CdZn₂SSe₂ (space group I4̄m2); r2SCAN; formation enthalpy: -0.8 eV per atom
Mg₃WO₆ (space group P2₁/c); HSE06; formation enthalpy: -2.5 eV per atom
VRh₃ (space group P6₃/mmc); HSE06 (remark: doubtful: it includes the strain energy of another functional's geometry); formation enthalpy: -0.5 eV per atom
BaCuSbSe₃ (space group P2₁/m); HSE06; formation enthalpy: -0.9 eV per atom
Zn₇S₄Se₃ (space group R3m); mBEEF (remark: doubtful: it includes the strain energy of another functional's geometry); formation enthalpy: -0.8 eV per atom
Pt₂PdCu₃ (space group P4/mmm); PBEsol; formation enthalpy: -0.1 eV per atom
Re2SSe3 (space group P-1); rVV10; formation enthalpy: -0.4 eV per atom
VRuGa (space group I4mm); LDA (remark: doubtful: it includes the strain energy of another functional's geometry); formation enthalpy: -0.4 eV per atom
Ga₄AlSb₅ (space group I4̄m2); r2SCAN; formation enthalpy: -0.2 eV per atom
SnGe₂Si₃C₂ (space group Pm); LDA (remark: doubtful: it includes the strain energy of another functional's geometry); formation enthalpy: 0.6 eV per atom
BaCa₃O₄ (space group Pm3̄m); LDA; formation enthalpy: -3.1 eV per atom
LaZrNi₂Ge₂ (space group P3̄m1); PBEsol; formation enthalpy: -0.8 eV per atom
SrCaBi₂O₆ (space group R3); PBEsol; formation enthalpy: -1.9 eV per atom
MoW₃Cr₉ (space group R3m); PBEsol; formation enthalpy: 0.1 eV per atom
SbVO₄ (space group Cmc2₁); PBEsol; formation enthalpy: -1.9 eV per atom
Fe₄Co (space group P3̄m1); MACE-MPA-0 (machine-learned potential); formation enthalpy: 0.1 eV per atom
Y2Sc6SbAs7 (space group Imm2); r2SCAN; formation enthalpy: -1.6 eV per atom
W₄Mn₃Cr₅Ge₂Si₂ (space group Fmm2); PBEsol; formation enthalpy: -0.1 eV per atom
Ti5NbIr6 (space group Immm); MACE-MPA-0 (machine-learned potential); formation enthalpy: -0.8 eV per atom
Ag₆Ni₂RhAu₃ (space group Cmmm); r2SCAN; formation enthalpy: 0.1 eV per atom
Cr3MoFe2 (space group Amm2); SCAN+rVV10 (remark: doubtful: it includes the strain energy of another functional's geometry); formation enthalpy: 0.2 eV per atom
Zn₂Sn₂BiAsSb₂ (space group P1); SG4; formation enthalpy: 0.0 eV per atom
MoCr (space group Fd-3m); PET-OMat-S+D3(BJ) (machine-learned potential); formation enthalpy: 0.1 eV per atom
Sc₅MnCu₄ (space group P4/mmm); PBEsol; formation enthalpy: -0.2 eV per atom